compound  space group  system  functional  remark  electron work function [eV]
Zr4TiZn  P4/mmm  (110) surface, 8.7 Å film  GGA-PBEsol  -  3.95
InAlSe3  R3m  2D slab, layer count 2  LDA  doubtful  6.14